Sr₂Hf₃O₈ (strontium hafnium oxide) (C2/m) was studied in hybrid DFT (HSE06), where its maximum directional lattice thermal conductivity κ_lat at T = 300 K with the HSE06 hybrid functional equals 8.46 W m-1 K-1.

PbNb2O6 (Pbcn) (temperature: 300) was studied in hybrid DFT (HSE06), where its maximum directional lattice thermal conductivity κ_lat at T = 300 K with the HSE06 hybrid functional equals 2.26 W m-1 K-1, its mean phonon thermal conductivity κph at 300 K for isotopically pure material (Boltzmann transport, HSE06) equals 1.61 W m-1 K-1, its four-phonon scattering fraction for heat-carrying phonons at 300 K (BTE, HSE06) equals 11.7 %, its HSE06 BTE mean free path Λ50 at 50% thermal conductivity accumulation at 300 K equals 3.7 nm, its aa component of the lattice thermal conductivity tensor at 300 K (phonon Boltzmann equation, DFT-HSE06) equals 1.31 W m-1 K-1 and its lattice thermal conductivity κb at 300 K from HSE06 BTE calculations equals 1.22 W m-1 K-1.

BaMg₃O₁₂TlV₃ (C2/c) (temperature: 300) was studied in hybrid DFT (HSE06), where its maximum directional lattice thermal conductivity κ_lat at T = 300 K with the HSE06 hybrid functional equals 1.62 W m-1 K-1, its mean phonon thermal conductivity κph at 300 K for isotopically pure material (Boltzmann transport, HSE06) equals 1.31 W m-1 K-1, its four-phonon scattering fraction for heat-carrying phonons at 300 K (BTE, HSE06) equals 12.7 %, its HSE06 BTE mean free path Λ50 at 50% thermal conductivity accumulation at 300 K equals 3.9 nm, its aa component of the lattice thermal conductivity tensor at 300 K (phonon Boltzmann equation, DFT-HSE06) equals 1.24 W m-1 K-1 and its lattice thermal conductivity κb at 300 K from HSE06 BTE calculations equals 1.07 W m-1 K-1.

Within hybrid DFT (HSE06), Ba₂YGaO₅ (barium yttrium gallium oxide) (P2₁/c) (temperature: 300) is found to have a maximum directional lattice thermal conductivity κ_lat at T = 300 K with the HSE06 hybrid functional of 2.09 W m-1 K-1, a mean phonon thermal conductivity κph at 300 K for isotopically pure material (Boltzmann transport, HSE06) of 1.84 W m-1 K-1, a four-phonon scattering fraction for heat-carrying phonons at 300 K (BTE, HSE06) of 10.5 %, a HSE06 BTE mean free path Λ50 at 50% thermal conductivity accumulation at 300 K of 26.3 nm, an aa component of the lattice thermal conductivity tensor at 300 K (phonon Boltzmann equation, DFT-HSE06) of 1.63 W m-1 K-1 and a lattice thermal conductivity κb at 300 K from HSE06 BTE calculations of 2.09 W m-1 K-1.

Within hybrid DFT (HSE06), TiSn₃O₈ (titanium tin oxide) (Immm) is found to have a maximum directional lattice thermal conductivity κ_lat at T = 300 K with the HSE06 hybrid functional of 25.98 W m-1 K-1.

Within hybrid DFT (HSE06), Sr₂Hf₇O₁₆ (strontium hafnium oxide) (R3̄) is found to have a maximum directional lattice thermal conductivity κ_lat at T = 300 K with the HSE06 hybrid functional of 6.30 W m-1 K-1.

BaGe₄Hf₄O₂₀Sr₃ (P2) (temperature: 300) was studied in hybrid DFT (HSE06), where its maximum directional lattice thermal conductivity κ_lat at T = 300 K with the HSE06 hybrid functional equals 3.01 W m-1 K-1, its mean phonon thermal conductivity κph at 300 K for isotopically pure material (Boltzmann transport, HSE06) equals 2.40 W m-1 K-1, its four-phonon scattering fraction for heat-carrying phonons at 300 K (BTE, HSE06) equals 12.8 %, its HSE06 BTE mean free path Λ50 at 50% thermal conductivity accumulation at 300 K equals 13.8 nm, its aa component of the lattice thermal conductivity tensor at 300 K (phonon Boltzmann equation, DFT-HSE06) equals 2.56 W m-1 K-1 and its lattice thermal conductivity κb at 300 K from HSE06 BTE calculations equals 2.30 W m-1 K-1.

monoclinic dibarium titanate (temperature: 300) was studied in hybrid DFT (HSE06), where its maximum directional lattice thermal conductivity κ_lat at T = 300 K with the HSE06 hybrid functional equals 1.32 W m-1 K-1, its mean phonon thermal conductivity κph at 300 K for isotopically pure material (Boltzmann transport, HSE06) equals 1.10 W m-1 K-1, its four-phonon scattering fraction for heat-carrying phonons at 300 K (BTE, HSE06) equals 14.5 %, its HSE06 BTE mean free path Λ50 at 50% thermal conductivity accumulation at 300 K equals 10.8 nm, its aa component of the lattice thermal conductivity tensor at 300 K (phonon Boltzmann equation, DFT-HSE06) equals 1.03 W m-1 K-1 and its lattice thermal conductivity κb at 300 K from HSE06 BTE calculations equals 1.32 W m-1 K-1.

Within hybrid DFT (HSE06), BaLaO₁₃Si₃Y₃ (P6₃) (temperature: 300) is found to have a maximum directional lattice thermal conductivity κ_lat at T = 300 K with the HSE06 hybrid functional of 1.74 W m-1 K-1, a mean phonon thermal conductivity κph at 300 K for isotopically pure material (Boltzmann transport, HSE06) of 1.66 W m-1 K-1, a four-phonon scattering fraction for heat-carrying phonons at 300 K (BTE, HSE06) of 9.9 %, a HSE06 BTE mean free path Λ50 at 50% thermal conductivity accumulation at 300 K of 20.2 nm, an aa component of the lattice thermal conductivity tensor at 300 K (phonon Boltzmann equation, DFT-HSE06) of 1.74 W m-1 K-1 and a lattice thermal conductivity κb at 300 K from HSE06 BTE calculations of 1.74 W m-1 K-1.

Within hybrid DFT (HSE06), SrPbHf2O6 (Pmn21) (temperature: 300) is found to have a maximum directional lattice thermal conductivity κ_lat at T = 300 K with the HSE06 hybrid functional of 1.72 W m-1 K-1, a mean phonon thermal conductivity κph at 300 K for isotopically pure material (Boltzmann transport, HSE06) of 1.59 W m-1 K-1, a four-phonon scattering fraction for heat-carrying phonons at 300 K (BTE, HSE06) of 20.9 %, a HSE06 BTE mean free path Λ50 at 50% thermal conductivity accumulation at 300 K of 2.1 nm, an aa component of the lattice thermal conductivity tensor at 300 K (phonon Boltzmann equation, DFT-HSE06) of 1.42 W m-1 K-1 and a lattice thermal conductivity κb at 300 K from HSE06 BTE calculations of 1.61 W m-1 K-1.

Al₂Ba₃Ga₄O₁₂SrTe (Cm) (temperature: 300) was studied in hybrid DFT (HSE06), where its maximum directional lattice thermal conductivity κ_lat at T = 300 K with the HSE06 hybrid functional equals 1.27 W m-1 K-1, its mean phonon thermal conductivity κph at 300 K for isotopically pure material (Boltzmann transport, HSE06) equals 1.18 W m-1 K-1, its four-phonon scattering fraction for heat-carrying phonons at 300 K (BTE, HSE06) equals 17.5 %, its HSE06 BTE mean free path Λ50 at 50% thermal conductivity accumulation at 300 K equals 19.5 nm, its aa component of the lattice thermal conductivity tensor at 300 K (phonon Boltzmann equation, DFT-HSE06) equals 1.26 W m-1 K-1 and its lattice thermal conductivity κb at 300 K from HSE06 BTE calculations equals 1.18 W m-1 K-1.